Computed values

| crystal | case | method | remark | result |
|---|---|---|---|---|
| interstitial O near the interfaces of the HfO2/SiO2 stack on Si(110) | 0.7 Å into the amorphous SiO2 from interface 3, the second interface of SiO2 with HfO2, bonded to 1 Hf + 1 O at charge 0, bonded to 3 Hf at charge -2 | TASK | one site in one model; one charge is only metastable; a lower state of another sort isn't counted; the defect moves or rebonds away from this site; its depth differs with its charge; the same calculation in HSE06 missed its lab check | 0/-2 CTL with respect to the VBM of Si -1.78 eV; -1/-2 CTL with respect to the VBM of Si -1.66 eV |
| hydrogen interstitial (H_i) in the vicinity of the Si(001)–SiO2 interface (structural model 3) | 8.3 Å into the Si from interface 1, bonded to 2 Si at charge +1, bonded to 1 Si at charge -1 | r²SCAN | one site in one model; the same calculation in HSE06 missed its lab check | +1/-1 CTL with respect to the VBM of Si 0.54 eV |
| near-interface N vacancy in Si3N4/Si(001) | 0.2 Å into the amorphous Si3N4 from interface 2, at a site bonded to 3 Si | r²SCAN | one site in one model; a nearby site is lower; a lower state of another sort isn't counted; the same calculation in HSE06 missed its lab check | +1/0 CTL with respect to the VBM of Si 0.35 eV |